PBEsol on HSE06 geometries predicts that a C atom occupying an O lattice site paired with an Y atom occupying a Zr lattice site in m-ZrO2 (charge 0, spin 1/2, on the O site with 3 Zr at a mean 2.09 Å, about C1 symmetry, nucleus: Zr with 7 O at 2.04 to 2.28 Å, 3.17 Å from the atom with the most spin) (remark: the isotropic part lacks core polarization) has a Zr-91 spin-dipolar hyperfine constant A_dip (A∥ = A_iso + 2A_dip) of -2.35 MHz. r2SCAN on HSE06 geometries predicts that a Sc atom occupying a Hf lattice site in ordered Hf0.5Zr0.5O2 [#7] (polar orthorhombic phase, Hf and Zr in alternate (001) planes, charge +1, spin 1, about C1 symmetry, nucleus: Zr with 7 O at 2.10 to 2.24 Å, 2.16 Å from the atom with the most spin) (remark: a lower, rearranged state exists; the isotropic part lacks core polarization; in a test radical the isotropic part was over 25% off the all-electron value) has a Zr-91 spin-dipolar hyperfine constant A_dip (A∥ = A_iso + 2A_dip) of 0.28 MHz.